| Crystal | System | Theory | Remark | Result |
|---|---|---|---|---|
| hydroxylated (0001) surface of hexagonal La<sub>2</sub>O<sub>3</sub> with 10.0 OH groups per nm² | surface O atom (bonded to 3 La, and to Mo of the adsorbate; 0.7 Å below the adsorbate-free surface's top heavy atom) beside the adsorbed product of the step O-H* + MoO2Cl2 → O-MoO2Cl* + HCl, surface concentration Γ = 0.83 nm⁻² | r2SCAN on r2SCAN+rVV10 geometries | one of several forms of this termination; the surface is metastable, as it has a lower form; the product may have lower forms; a little less sure, as it converged slowly | Bader charge on O in the core-hole state, including the charge of the hole -0.73 e |
| amorphous InGaZnO<sub>4</sub> with a surface OH density of 6.9 nm⁻² | surface O atom (bonded to 2 Zn, and to Zr of the adsorbate; 0.2 Å below the adsorbate-free surface's top heavy atom) beside the adsorbed product of the step O-ZrCl3* + H2O → O-ZrCl2(OH)* + HCl (earlier: ZrCl4 binds at O-H and loses Cl as HCl), surface concentration Γ = 0.86 nm⁻² | r2SCAN on r2SCAN+rVV10 geometries | one small patch, and a learned potential made the glass; the surface is metastable, as it has a lower form; the product may have lower forms | ground-state QTAIM charge of O -1.25 e; Bader charge on O in the core-hole state, including the charge of the hole -0.78 e |